DFT results

Fe4PtPdNi2 [Cmmm], at 2.5 GPa; PBEsol; theoretical band gap 0.0 eV
KAlSeS [C2]; HSE06; theoretical band gap 4.0 eV
Fe2 Ni2 Pt3 [Imm2], pressure: 15 GPa; HISS; theoretical band gap 0.0 eV
Sc2Hg3Sb4 [P-43m], +3.6% uniaxial strain along [110], other dimensions held; vdW-DF2; theoretical band gap 0.2 eV
Ba2 Cu1 In4 Ir1 [Amm2]; SOGGA; theoretical band gap 0.0 eV
Ga4 Rh2 Sc1 [R3̄m]; r2SCAN+rVV10; theoretical band gap 0.0 eV
Cs1 Na2 P1 [R3̄m]; HSE06; theoretical band gap 0.8 eV
orthorhombic LaInO₃ [Pnma]; LAK; theoretical band gap 3.8 eV
Mo1 O8 W1 Zr1 [Cm], uniaxial [010] strain of +1.5%; evGW0@PBEsol; theoretical band gap 5.0 eV
MgSnO2 [I4mm]; HSE06+D3(BJ); theoretical band gap 3.1 eV
orthorhombic MnCoSi, (001) in-plane biaxial strain of +3%, no out-of-plane cell relaxation; PBEsol+DMFT; theoretical band gap 0.0 eV
Pb1 S2 Sn1 [Amm2], (001)-plane biaxial strain: -0.5%; HSE06; theoretical band gap 0.9 eV; vs experiment: unstrained Pb1 S2 Sn1 (Pnma): optical gap = 1.05 eV